Calculated properties

- non-crystalline Si<sub>5</sub>Te<sub>50</sub>S<sub>45</sub> (at.%): r2SCAN+rVV10 (remark: a learned potential made the glass; this method failed its lab check; its conductivities tend to be low) Allen-Feldman thermal conductivity at 300 K 0.142 W/(m K), thermal diffusivity at 300 K 0.115 mm²/s
- non-crystalline Ga<sub>40</sub>O<sub>60</sub> (at.%), Cl<sub>O</sub> center, site-to-site average: HSE06 (remark: this method failed its lab check; a learned potential made the glass; only 3 of 6 sites gave a value) transition level above valence band (0/-1) 3.36 eV, transition level below conduction band (0/-1) 0.42 eV
- non-crystalline (SiO<sub>2</sub>)<sub>0.571</sub>(Al<sub>2</sub>O<sub>3</sub>)<sub>0.236</sub>(B<sub>2</sub>O<sub>3</sub>)<sub>0.193</sub>: r2SCAN with HSE06's shift (remark: a learned potential made the glass) computed Tauc gap 6.766 eV, refractive index at 633 nm 1.534
- non-crystalline Si<sub>0.57</sub>Zr<sub>0.22</sub>Mg<sub>0.21</sub>O<sub>1.659</sub>N<sub>0.087</sub>: r2SCAN+rVV10 (remark: a learned potential made the glass) Cahill-Pohl minimum thermal conductivity at 300 K 1.1 W/(m K), Cahill-Pohl minimum thermal conductivity at high temperature 1.3 W/(m K), longitudinal speed of sound 5.99 km/s, transverse speed of sound 3.40 km/s